Compound	Space group	Case	Method	Remark	Result
BaZnSi	P6$_3$/mmc	-	DFT (r2SCAN)	-	energy of formation -0.47 eV per atom
BaIr$_4$In$_6$	I$\bar{4}$2m	-	optB88-vdW	-	density of states within about 0.4 eV of the Fermi level 0.648 states/eV per atom
KMnF$_4$	P2$_1$/c	neutral O interstitial defect, 24-site supercell	HISS	-	calculated widest gap near the Fermi level 4.767 eV; calculated gap between filled and empty levels 4.767 eV; net spin moment of the cell 16 μB; largest spin moment on one atom 3.462 μB
2H delafossite CuAlO$_2$	-	substitutional Zr impurity at the Cu site, on 1 of 8 sublattice sites	optB88-vdW	doubtful: the moment doesn't fit the electron count, so bands are partly filled on this k-mesh	calculated widest gap near the Fermi level 0.423 eV; calculated gap between filled and empty levels 0.000 eV
InAl$_5$As$_5$Sb	Pm	substitutional Si impurity at the As site (site 2 of 5), on 1 of 20 sublattice sites	DFT (r2SCAN)	-	lattice constant a 5.839 Å; lattice constant b 4.092 Å; lattice constant c 12.40 Å; mean distance from the doped site to its 4 nearest neighbours 2.489 Å; change in volume per atom -0.100 %
(100) Ti$_2$NbGe$_2$ surface	P4/mbm	10.2-Å-thick slab	DFT (r2SCAN)	-	surface energy 2.42 J/m²
(110) NiCuAl$_2$ surface	P4/mmm	4.1-Å-thick slab	SCAN+rVV10	-	density of states within about 0.2 eV of the Fermi level 0.321 states/eV per atom
Ag$_2$In$_2$Te$_3$S	C2	-	DFT (r2SCAN)	-	mean electron mass 0.07 electron masses
(11$\bar{2}$0) Ga$_3$AlAs$_4$ surface	P3m1	10.0-Å-thick slab	DFT-PBEsol	-	electron affinity 3.99 eV
Cs$_2$Sb	Pnma	-	DFT-PBEsol	-	energy of formation -0.45 eV per atom
Mg$_4$Au$_3$Ga	P4/mmm	substitutional Sn impurity at the Ga site, on 1 of 4 sublattice sites	PET-OMAD-S (machine-learned potential)	-	substitution energy 0.06 eV
Mg$_2$PbSiP$_4$	I$\bar{4}$	-	r2SCAN+D3(BJ)	-	energy of formation -0.36 eV per atom
(0001) NpPd$_3$ surface	P6$_3$/mmc	7.1-Å-thick slab	DFT (LDA)	-	density of states within about 0.2 eV of the Fermi level 3.174 states/eV per atom; spin polarisation near the Fermi level 86.70 %; largest spin moment on one atom 3.400 μB
Y$_4$SbAsSe$_2$	P2/m	-	DFT-PBEsol	-	density of states within about 0.4 eV of the Fermi level 0.356 states/eV per atom
MnFe2MgN	P4/mmm	-	DFT-PBEsol	-	bulk modulus 196 GPa
(100) Pd$_8$AuSn$_2$ surface	C2/m	13.3-Å-thick slab	DFT-PBEsol	-	work function 4.61 eV
purple plague (AuAl$_2$)	Fm$\bar{3}$m	-	DFT (r2SCAN)	-	density of states within about 0.4 eV of the Fermi level 0.289 states/eV per atom
Al$_4$NPAs$_2$	Pmm2	-	GFN1-xTB (tight binding)	-	transverse speed of sound in a polycrystal 3.113 km/s; elastic Debye temperature 389.8 K
Sc$_2$Sb$_2$SeS$_5$	Pm	-	r2SCAN+D3(BJ)	-	mean electron mass 0.72 electron masses
ScSb$_3$Se$_3$Te$_3$	Cm	neutral Te monovacancy (site 1 of 3), supercell size: 30 atoms, reference: pure elements	PET-OMAD-S+D3(BJ) (machine-learned potential)	-	defect formation energy 1.37 eV
CsCaBr$_3$	Cmcm	-	PET-MAD-S 1.6+D3(BJ) (machine-learned potential)	-	volume 35.1 Å³ per atom
NaLuSeS	P2/m	-	DFT (r2SCAN)	-	energy of mixing from NaLuSe2 and NaLuS2 in the R-3m structure 11.39 meV/atom
Hf$_2$CuGe	P2$_1$/m	-	hybrid DFT (HSE06)	doubtful: it includes the strain energy of another functional's geometry	energy of formation -0.48 eV per atom
BaIn$_2$Sb	P4mm	substitutional Sn impurity at the In site, on 1 of 16 sublattice sites	hybrid DFT (HSE06)	-	density of states within about 0.4 eV of the Fermi level 0.276 states/eV per atom